Simulation summary

When an O atom (bonded to 3 Ga; 3.77 Å from the defect) at an O vacancy holding one H (charge -1; as H on metal; the missing O was bonded to 2 In and 1 Ga; nearest metals In at 1.9 Å, In at 1.9 Å, Ga at 1.9 Å, In at 3.3 Å and Ga at 3.5 Å) in amorphous In-Ga oxide (In:Ga = 1:2) is calculated with LAK on r²SCAN geometries (remark: such values missed their lab check; a learned potential made the glass; metals trap two of the electrons, and in HSE06 such forms are almost never as stable as charge +1), the quadrupole coupling C_Q of ¹⁷O is 5.49 MHz.
We ran DFT (r2SCAN) on an O atom (bonded to 2 In and 1 Zn; 2.95 Å from the defect) at interstitial H (charge -1; as H on metal; nearest metals Zn at 1.7 Å, In at 1.8 Å, Zn at 2.7 Å, Zn at 2.8 Å and Zn at 3.0 Å) in amorphous indium gallium zinc oxide with an atomic ratio of In:Ga:Zn = 2:1:3 (remark: such values missed their lab check; a learned potential made the glass; usually not the lowest form at this charge; includes a lasting rearrangement of the glass) and found that its quadrupole coupling C_Q of ¹⁷O is 4.26 MHz and its field-gradient asymmetry η is 0.60.
When an O atom (bonded to 4 In; 2.44 Å from the defect) at an O vacancy holding one H (charge +1; as H on metal; the missing O was bonded to 3 In and 1 Zn; nearest metals In at 2.1 Å, Zn at 2.4 Å, In at 2.6 Å, In at 2.7 Å and In at 3.0 Å) in amorphous indium zinc oxide with an atomic In:Zn ratio of 2:1 is calculated with LAK on r²SCAN geometries (remark: such values missed their lab check; a learned potential made the glass; includes a lasting rearrangement of the glass), the quadrupole coupling C_Q of ¹⁷O is -1.12 MHz.
We ran LAK on r²SCAN geometries on an O atom (bonded to 4 Zn; 2.70 Å from the defect) at interstitial H (charge -1; as H on metal; nearest metals Zn at 1.8 Å, Zn at 1.8 Å, Zn at 2.6 Å, Zn at 2.8 Å and Zn at 2.8 Å) in amorphous gallium zinc oxide with an atomic Ga:Zn ratio of 1:5 (remark: such values missed their lab check; a learned potential made the glass; usually not the lowest form at this charge) and found that its quadrupole coupling C_Q of ¹⁷O is 2.44 MHz.
When an O atom (bonded to 3 In; 2.79 Å from the defect) at an O vacancy holding one H (charge -1; as H on metal; the missing O was bonded to 2 In and 1 Ga; nearest metals Ga at 1.9 Å, In at 2.2 Å, In at 2.3 Å, In at 3.0 Å and In at 3.6 Å) in amorphous In-Ga oxide (In:Ga = 2:1) is calculated with HSE06 on r²SCAN geometries (remark: such values missed their lab check; a learned potential made the glass; it may ionize in a larger cell; metals trap two of the electrons, and in HSE06 such forms are almost never as stable as charge +1; includes a lasting rearrangement of the glass), the quadrupole coupling C_Q of ¹⁷O is 5.74 MHz.
We ran DFT (r2SCAN) on an O atom (bonded to 3 Ga; 3.00 Å from the defect) at an O vacancy with one H 2.4 Å away (charge -1; as H on metal; the missing O was bonded to 3 Ga; the metals nearest to the vacant site are Ga at 1.5 Å, Ga at 1.7 Å, Ga at 2.1 Å, Ga at 3.1 Å and Zn at 3.4 Å) in amorphous gallium zinc oxide with an atomic Ga:Zn ratio of 5:1 (remark: such values missed their lab check; a learned potential made the glass; metals trap two of the electrons) and found that its quadrupole coupling C_Q of ¹⁷O is 5.18 MHz and its field-gradient asymmetry η is 0.17.
We ran HSE06 on r²SCAN geometries on an O atom (bonded to 2 Ga and 2 Zn; 3.11 Å from the defect) at interstitial H (charge -1; as a hydroxyl; nearest metals Ga at 2.4 Å, Ga at 2.6 Å, Zn at 2.7 Å, Ga at 2.8 Å and In at 3.0 Å) in amorphous indium gallium zinc oxide with an atomic ratio of In:Ga:Zn = 1:4:1 (remark: such values missed their lab check; a learned potential made the glass; it may ionize in a larger cell; metals trap two of the electrons, and in HSE06 such forms are almost never as stable as charge +1) and found that its quadrupole coupling C_Q of ¹⁷O is -3.94 MHz.
We ran DFT (r2SCAN) on an O atom (bonded to 2 Ga and 1 Zn; 2.82 Å from the defect) at interstitial H (charge -1; as H on metal; nearest metals Ga at 1.6 Å, Zn at 1.8 Å, Ga at 2.9 Å, Ga at 3.2 Å and Zn at 3.2 Å) in amorphous gallium zinc oxide with an atomic Ga:Zn ratio of 2:1 (remark: such values missed their lab check; a learned potential made the glass; usually not the lowest form at this charge) and found that its quadrupole coupling C_Q of ¹⁷O is 5.09 MHz and its field-gradient asymmetry η is 0.31.
We ran LAK on r²SCAN geometries on an O atom (bonded to 3 Ga; 3.91 Å from the defect) at an O vacancy holding one H (charge +1; as H on metal; the missing O was bonded to 3 Ga; nearest metals Ga at 1.9 Å, Ga at 2.2 Å, Ga at 2.5 Å, Ga at 3.4 Å and Ga at 3.4 Å) in amorphous indium gallium oxide with an atomic In:Ga ratio of 1:5 (remark: such values missed their lab check; a learned potential made the glass; includes a lasting rearrangement of the glass) and found that its quadrupole coupling C_Q of ¹⁷O is 5.70 MHz.
We ran HSE06 on r²SCAN geometries on an O atom (bonded to 1 Ga and 3 Zn; 3.66 Å from the defect) at an O vacancy with one H 4.2 Å away (charge -1; as H on metal; the missing O was bonded to 2 In, 1 Ga and 1 Zn; the metals nearest to the vacant site are In at 1.6 Å, In at 2.0 Å, Zn at 2.2 Å, Ga at 3.3 Å and Ga at 3.4 Å) in amorphous InGaZnO4 (remark: such values missed their lab check; a learned potential made the glass; metals trap two of the electrons, and in HSE06 such forms are almost never as stable as charge +1) and found that its quadrupole coupling C_Q of ¹⁷O is -3.74 MHz.
When an O atom (bonded to 2 Ga and 2 Zn; 3.14 Å from the defect) at an O vacancy with one H 2.5 Å away (charge -1; as H on metal; the missing O was bonded to 1 Ga and 2 Zn; the metals nearest to the vacant site are Ga at 1.6 Å, Zn at 1.7 Å, Zn at 2.2 Å, Ga at 2.9 Å and Ga at 3.3 Å) in amorphous Ga-Zn oxide (Ga:Zn = 1:1) is calculated with HSE06 on r²SCAN geometries (remark: such values missed their lab check; a learned potential made the glass; metals trap two of the electrons; the sign means little, as η is near 1), the quadrupole coupling C_Q of ¹⁷O is 3.08 MHz.